Computed values

Pb4SrTe5 (space group R-3m), -1.6% biaxial strain in the (0001) plane by DFT-PBEsol => CBM effective mass 0.15 m_0
A15 V3Ni, -1% uniaxial strain along [111] by SG4 => V/N 12.3 Å3/atom
MnFe2Co4Pt2 (space group P3m1), +2% biaxial strain in the (0001) plane by DFT-HSE06 (remark: doubtful: the cells may be in different spin or electronic states, so their differences needn't come from the stated change) => magnetic moment per atom 2.12 μB/atom
LuInOSe2 (space group Aem2, no. 39), on the lattice of LaInOSe2 by DFT-HSE06 => calculated VBM–CBM gap 1.63 eV
TaW2C2 (space group P63/mmc) by DFT-PBEsol => volumetric mass density 15.46 g/cm3, mean nearest-neighbour (NN) spacing 2.125 Å, a-axis length 3.062 Å, lattice parameter c 15.16 Å, ⟨dNN⟩ (W site, 3-fold coordination) 2.100 Å
Co6Al (space group R-3, no. 148), at 1.5 GPa by DFT-PBEsol => V/N 10.8 Å3/atom
Sr2CdO3 (space group I4/mmm, no. 139) by DFT-r2SCAN => calculated lowest direct bandgap 2.225 eV
LiNbFeSn (space group F-43m, no. 216) by MGGAC => mh* (harmonic average over directions) 0.819 m_0
Ti3SiC4 (space group P-6m2, no. 187) by rev-vdW-DF2 => V/N 11.4 Å3/atom
MnFe5Co2 (space group I4/mmm) by MEAM (force field) => C44 136.9 GPa, Hill-averaged Poisson ratio 0.325, polycrystalline longitudinal sound velocity 6.073 km s⁻¹, transverse elastic wave velocity in the polycrystal 3.091 km s⁻¹, Debye temperature ΘD from the average sound velocity 454.4 K
ordered RhPSe0.75S0.25 (space group R3, no. 146) by SCAN => formation energy -0.76 eV per atom
Hf2FeIn (space group P4/mmm, no. 123) by DFT-r2SCAN => bulk modulus B0 126 GPa